{"compound": "(10-10)-oriented TiTl2LiCl6 surface", "space_group": "R-3", "system": "6.0 Å film", "method": "LDA", "remark": "doubtful: it includes the strain energy of another functional's geometry", "γ_surf [J/m²]": 0.44}
{"compound": "(100)-oriented silver indium disulfide surface", "space_group": "Pmn21", "system": "6.2 Å film", "method": "r²SCAN+D4", "γ_surf [J/m²]": 0.46}
{"compound": "(101)-oriented NiRh4 surface", "space_group": "I4/m", "system": "9.4 Å film", "method": "HSE06", "remark": "doubtful: it includes the strain energy of another functional's geometry", "γ_surf [J/m²]": 2.56}
{"compound": "(10-10)-oriented AgPd2RhSc4 surface", "space_group": "R-3m", "system": "6.7 Å film", "method": "PBEsol", "γ_surf [J/m²]": 1.54}
{"compound": "(100)-oriented Ca2GeP2 surface", "space_group": "Cmc21", "system": "3.8 Å film", "method": "PBEsol+D3(BJ)", "remark": "doubtful: it includes the strain energy of another functional's geometry", "γ_surf [J/m²]": 0.92}
{"compound": "(100)-oriented Al2GaCu8 surface", "space_group": "P-1", "system": "10.6 Å film", "method": "vdW-DF3-opt2", "remark": "doubtful: it includes the strain energy of another functional's geometry", "γ_surf [J/m²]": 1.79}
{"compound": "(010)-oriented ordered Ga0.4Al0.6P0.6Sb0.4 surface", "space_group": "Imm2", "system": "10.1 Å film", "method": "PBEsol", "γ_surf [J/m²]": 0.83}
{"compound": "(110)-oriented ZnNiCoGe surface", "space_group": "F-43m", "system": "4.0 Å film", "method": "r²SCAN", "γ_surf [J/m²]": 1.30}